crystal & system & functional & remark & result \\
\hline
gas-phase reaction of MoF6 with (CH3)2NNH2 to form Mo(CH3N(CH3)NH)F5 by proton transfer and HF elimination & - & r2SCAN-D4//ωB97X-D3(BJ) & the same calculation in ωB97M-V missed its lab check on transition metals' reaction enthalpies & reaction enthalpy at 298 K -38.7 kJ/mol \\
the gas-phase reaction In(OtBu)3 + HF → InF(OtBu)2 + tBuOH & - & CCSD(T)//PBE0-D3(BJ) & not checked against measurements & reaction enthalpy at 298 K -12.2 kJ/mol \\
gas-phase reaction Zr(CH3O)(MeCp)2(CH3) → Zr(CH3O)(MeCp)2 + CH3 & - & PBE0-D3(BJ) & not checked against measurements & reaction enthalpy at 298 K 238.5 kJ/mol; reaction entropy at 298 K and 1 bar 178 J/(mol K) \\
the gas-phase ligand exchange TaF5 + AlH(CH3)2 → TaHF4 + Al(CH3)2F & - & r2SCAN-D4//ωB97X-D3(BJ) & not checked against measurements & reaction enthalpy at 298 K -18.2 kJ/mol \\
gas-phase reaction Mo(CO)5 + Si(OH)(CH3)(OSiH3)2 → MoH(OSi(CH3)(OSiH3)2)(CO)5 & second reactant: a molecular model of a silanol beside a methyl; surface modeled: a low-k organosilicate & ωB97M-V//ωB97X-D3(BJ) & not checked against measurements; the product's new H bridges the metal and a ligand's carbon & reaction enthalpy at 298 K 1.7 kJ/mol; Gibbs energy of reaction at 100 °C and 1 bar 75.6 kJ/mol; Gibbs energy of reaction at 200 °C and 1 bar 96.4 kJ/mol; Gibbs energy of reaction at 300 °C and 1 bar 117.1 kJ/mol; Gibbs energy of reaction at 400 °C and 1 bar 137.8 kJ/mol \\
gas-phase reaction ScF3 + NH3 → ScF2(NH2) + HF & - & PBE0-D3(BJ) & not checked against measurements & reaction enthalpy at 298 K 112.6 kJ/mol; reaction entropy at 298 K and 1 bar 2 J/(mol K) \\
the gas-phase reaction SiI3N(C(CH3)(NCH(CH3)2))(CH(CH3)2) → SiI3NHCH(CH3)2 + CH3CH(CH3)NCCH2 & - & PBE0-D3(BJ) & not checked against measurements & reaction enthalpy at 298 K 158.4 kJ/mol; reaction entropy at 298 K and 1 bar 214 J/(mol K) \\
gas-phase ligand exchange Si(CH3)3(N(CH3)2) + Zn(C2H5)2 → Si(CH2CH3)(CH3)3 + Zn(N(CH3)2)(C2H5) & - & ωB97M-V//ωB97X-D3(BJ) & not checked against measurements & reaction enthalpy at 298 K 19.8 kJ/mol; Gibbs energy of reaction at 100 °C and 1 bar 17.5 kJ/mol; Gibbs energy of reaction at 200 °C and 1 bar 16.9 kJ/mol; Gibbs energy of reaction at 300 °C and 1 bar 16.4 kJ/mol; Gibbs energy of reaction at 400 °C and 1 bar 15.9 kJ/mol \\
the gas-phase oxidative addition Ru(CO)3 + H2O → RuH(OH)(CO)3 & - & PW6B95-D3(BJ)//ωB97X-D3(BJ) & the same calculation in ωB97M-V missed its lab check on transition metals' reaction enthalpies & reaction enthalpy at 298 K -103.1 kJ/mol \\
gas-phase reaction SeH(OtBu) → SeH(OH) + Me2C=CH2 & - & CCSD(T)//PBE0-D3(BJ) & not checked against measurements & reaction enthalpy at 298 K 71.5 kJ/mol \\
gas-phase reaction SrCp2 + HF → SrCpF + CpH & - & r2SCAN-D4//PBE0-D3(BJ) & not checked against measurements & reaction enthalpy at 298 K -3.6 kJ/mol \\
gas-phase reaction Mo(cyclo[CH2CHCHCHCHCHCH])(CO)2 + SiH(OSiH3)3 → MoH(cyclo[CH2CHCHCHCHCHCH])(Si(OSiH3)3)(CO)2 & second reactant: a molecular model of a hydride; surface modeled: silica & PBE0-D3(BJ)//ωB97X-D3(BJ) & not checked against measurements; the bond is only partly broken in the product & reaction enthalpy at 298 K -129.7 kJ/mol \\
gas-phase insertion pathway from InCl$_{3}$ + SiH$_{2}$ to In(SiH$_{2}$Cl)Cl$_{2}$ & - & PW6B95-D3(BJ)//ωB97X-D3(BJ) & - & reaction enthalpy at 298 K -259.6 kJ/mol \\
gas-phase reaction SbH2(SH) → SbH + H2S & - & PBE0-D3(BJ) & not checked against measurements & reaction enthalpy at 298 K 134.4 kJ/mol; reaction entropy at 298 K and 1 bar 125 J/(mol K) \\
reaction of SiCl(CH$_{3}$)$_{3}$ with Si$_{2}$H$_{6}$ to form CH$_{3}$Si(CH$_{3}$)$_{2}$SiH$_{3}$ and SiH$_{3}$Cl in the gas phase & - & r2SCAN-D4//ωB97X-D3(BJ) & not checked against measurements & reaction enthalpy at 298 K 32.7 kJ/mol \\
gas-phase reaction Al(CH3CH(CH2)CH3)F2 → Al(CH3CH(CH2)CH3)F + F & - & optB88-vdW//PBE0-D3(BJ) & not checked against measurements & reaction enthalpy at 298 K 657.4 kJ/mol \\
gas-phase reaction MoCp2 + Si(NH2)4 → MoH(NHSi(NH2)3)Cp2 & second reactant: a molecular model of an amino group; surface modeled: silicon nitride & PW6B95-D3(BJ)//ωB97X-D3(BJ) & not checked against measurements & reaction enthalpy at 298 K -61.6 kJ/mol \\
gas-phase reaction CoCp2 → CoCp + Cp & - & RPBE//PBE0-D3(BJ) & not checked against measurements; a ground state's spin is unsure & reaction enthalpy at 298 K 334.7 kJ/mol \\
gas-phase reaction SiBrI3 → SiBrI + I2 & - & ωB97M(2)//PBE0-D3(BJ) & not checked against measurements & reaction enthalpy at 298 K 280.0 kJ/mol \\
gas-phase reaction WO2F → WO2 + F & - & ωB97M-V//PBE0-D3(BJ) & spin-contaminated & reaction enthalpy at 298 K 602.6 kJ/mol \\
gas-phase reaction Al(EtCp) → AlH + cyclo[C(CHCH3)CHCHCHCH] & - & ωB97M(2)//PBE0-D3(BJ) & not checked against measurements & reaction enthalpy at 298 K 294.4 kJ/mol \\
abstraction reaction HfF$_{4}$ + H → HfF$_{3}$ + HF in the gas phase & - & r2SCAN-D4//ωB97X-D3(BJ) & the same calculation in ωB97M-V missed its lab check on transition metals' reaction enthalpies; strong spin-orbit coupling is left out & reaction enthalpy at 298 K 100.9 kJ/mol \\
the gas-phase silylation MoBr4 + Si2H6 → Mo(SiH3)Br3 + SiH3Br & - & PW6B95-D3(BJ)//ωB97X-D3(BJ) & not checked against measurements & reaction enthalpy at 298 K 9.8 kJ/mol \\
gas-phase reaction RhHF2 → RhF + HF & - & PBE0-D3(BJ) & not checked against measurements; spin-orbit coupling is treated only roughly & reaction enthalpy at 298 K 80.6 kJ/mol; reaction entropy at 298 K and 1 bar 122 J/(mol K) \\
gas-phase protolysis ScCp3 + HCl → ScCp2Cl + CpH & - & ωB97M-V//ωB97X-D3(BJ) & this method missed its lab check on transition metals' reaction enthalpies & reaction enthalpy at 298 K -96.0 kJ/mol; Gibbs energy of reaction at 100 °C and 1 bar -118.9 kJ/mol; Gibbs energy of reaction at 200 °C and 1 bar -124.5 kJ/mol; Gibbs energy of reaction at 300 °C and 1 bar -129.9 kJ/mol; Gibbs energy of reaction at 400 °C and 1 bar -135.0 kJ/mol \\
gas-phase ligand exchange Cu(iPr-amd) + AlCl3 → CuCl + Al(iPr-amd)Cl2 & iPr-amd: N,N'-diisopropylacetamidinate & PW6B95-D3(BJ)//ωB97X-D3(BJ) & not checked against measurements & reaction enthalpy at 298 K -148.6 kJ/mol \\
the gas-phase silylation IrH(CO)4 + Si2H6 → Ir(SiH3)(CO)4 + SiH4 & - & PW6B95-D3(BJ)//ωB97X-D3(BJ) & not checked against measurements & reaction enthalpy at 298 K -35.4 kJ/mol \\
gas-phase reaction Al(NEtMe)3 + NH3 → Al(NH2)(NEtMe)2 + HNEtMe & - & PBE0-D3(BJ) & not checked against measurements & reaction enthalpy at 298 K -4.8 kJ/mol; reaction entropy at 298 K and 1 bar 42 J/(mol K) \\
gas-phase reaction OCHCHCO → CHCHO + CO & - & optB88-vdW//PBE0-D3(BJ) & not checked against measurements; a species has a lower, rearranged form & reaction enthalpy at 298 K 340.4 kJ/mol \\
metathesis reaction SiH$_{3}$N(CH$_{3}$)$_{2}$ + BCl$_{3}$ → SiH$_{2}$ClN(CH$_{3}$)$_{2}$ + BHCl$_{2}$ in the gas phase & - & PW6B95-D3(BJ)//ωB97X-D3(BJ) & not checked against measurements & reaction enthalpy at 298 K -40.3 kJ/mol \\
gas-phase reaction ZnH(nPr) → Zn + C3H8 & - & CCSD(T)//PBE0-D3(BJ) & not checked against measurements & reaction enthalpy at 298 K -32.0 kJ/mol \\
gas-phase reaction Mg(NMe2)2 + H2O → Mg(NMe2)(OH) + HNMe2 & - & r2SCAN-D4//PBE0-D3(BJ) & not checked against measurements & reaction enthalpy at 298 K -70.2 kJ/mol \\